[DFT-PBEsol] Ba2LaO4RuS2 in #139 (remark: not the ground state): net magnetic moment μ = 0.25 μB/atom
[DFT-PBEsol] SeTe(100) in #19, film 9.5 angstroms in thickness: average distance from each atom to its closest neighbor = 2.565 Å, extent of the slab's atomic coordinates along the surface normal = 7.631 Å, minimum nearest-neighbour distance = 2.358 Å
[DFT-PBEsol] Ir3Ni in Pmmm, neutral Ni vacancy, 32-atom cell, Ir-rich: E_form = 1.77 eV
[DFT-r2SCAN] CsGaH4 in #62, tin substituting for gallium, Sn doping level: 12.5%: computed largest energy gap near the Fermi level = 2.439 eV, computed ε(lowest unoccupied) − ε(highest occupied) = 1.193 eV
[HISS] Co5Ir4(100) in #139, film 7.7 angstroms in thickness (remark: doubtful: the run may have ended in a false, metastable or unconverged electronic or spin state): electron work function = 4.25 eV
[DFT-PBEsol] S2Zr, phosphorus substituting for sulfur in a sheet, site fraction 1/24 (remark: doubtful): electron work function = 6.39 eV
[r2SCAN+SOC] SZr2(11-20) in #164, film 7.0 angstroms in thickness: electron work function = 3.31 eV
[DFT (LDA)] Ba2Rh(10-10) in #164, film 15.4 angstroms in thickness: electron work function = 1.19 eV
[DFT-r2SCAN] Ag2SnZn2(100) in #127, film 3.9 angstroms in thickness (remark: doubtful): density of electronic states g(E) within roughly 0.2 eV on either side of the Fermi level = 0.342 states/eV per atom
[BLYP+SOC] Mg3Y2Co2 in Cmmm, (100) surface, 3.7 Å film (remark: doubtful: it includes the strain energy of another functional's geometry): surface energy per unit area = 0.73 J/m^2
[DD-RSH-CAM] As6BiK3Se12 in #147, neutral arsenic-site vacancy, cell size N_atoms = 44: computed largest energy gap near the Fermi level = 1.528 eV, computed ε(lowest unoccupied) − ε(highest occupied) = 1.528 eV, total spin magnetic moment of the cell = 1 Bohr magnetons, largest single-site spin moment (m_max) = 0.329 Bohr magnetons
[vdW-DF2] ordered CrGaSe2.5S0.5 in #8: harmonic mean of the directional hole effective masses = 0.601 mₑ, largest single-site spin moment (m_max) = 2.967 Bohr magnetons, ΔH_mix relative to CrGaSe3 (Cmc21) and CrGaS3 (Cmc21) = 5.523 meV atom⁻¹
[r2SCAN+D3(BJ)] Pt2Se10SnV2 in #8: net magnetic moment μ = 0.16 μB/atom
[MS-B86bl] AsGa4N2P in #8: density of electronic states g(E) within roughly 0.2 eV on either side of the Fermi level = 0.096 states/eV per atom
[BEEF-vdW] LiCu2SbSe4 in I-42m, Sn substituting for Sb, 1 in 4 (remark: doubtful: it includes the strain energy of another functional's geometry): substitution energy E_sub = -0.71 eV
[EAM (force field)] Ag3Co5 in #44: softest optical mode frequency at q = 0 (negative if unstable) = 47.07 cm-1
[DFT-r2SCAN] Se5Sn4Sr in #12, arsenic substituting for selenium (site 2 of 3), site fraction 1/15: lattice parameter a = 7.412 Å, b-axis length = 21.71 Å, cell parameter along the c axis = 4.264 Å, mean dopant-site bond length (CN = 6) = 2.952 Å, ΔV_atom/V_atom = -0.576 %
[DFT-PBEsol] Ge3MoSi3W2 in #107: lattice parameter a = 3.250 Å, cell parameter along the c axis = 24.04 Å, density = 10.02 g/cm3, average distance from each atom to its closest neighbor = 2.608 Å, minimum nearest-neighbour distance = 2.585 Å
[DFT-r2SCAN] IPtSr2 in #11: density of electronic states g(E) within roughly 0.2 eV on either side of the Fermi level = 0.400 states/eV per atom
[PET-OMat-S (machine-learned potential)] ordered Zr1.25Ti0.75N in #25, neutral nitrogen-site vacancy (site 3 of 4), 36-atom supercell, referenced to the pure elements: E_form = 4.17 eV
[DFT-HSE06] Na10SrSn12 in I-43m, K substituting for Na (4-fold site), 1 in 20 (remark: doubtful: it includes the strain energy of another functional's geometry): substitution energy E_sub = -0.05 eV
[vdW-DF-C09] LaO4Ta(101) in #88, film 14.6 angstroms in thickness (remark: doubtful: it includes the strain energy of another functional's geometry): surface energy per unit area = 1.28 J/m^2
[DFT-HSE06] IrO3Sr2, (100) thin film, thickness ≈ 7 Å, indices referred to the ordered cell, Cu substituted for the outermost Ir: density of electronic states g(E) within roughly 0.2 eV on either side of the Fermi level = 0.152 states/eV per atom
[DFT-PBEsol] Co10FeMn3 in #6: volume per atom = 10.3 Å^3/atom